compound, symmetry, case, method, remark, result
SiC, P-6m2, +0.5% uniaxial strain along [11-20], GFN1-xTB (tight binding), -, "energy relative to the unstrained cell 0.426 meV/atom; uniaxial stress, positive in tension 1.710 GPa"
Be2CuAlTe4, I-42m, 4.5 GPa, GGA-PBEsol, without LO-TO splitting, top optical phonon 509 cm⁻¹
MgLaNi2As2, P-3m1, -, SevenNet-0 (machine-learned potential), -, energy of formation -0.78 eV per atom
ScPtSn, P63mc, -, HSE, doubtful, density of states within about 0.2 eV of the Fermi level 0.493 states/eV per atom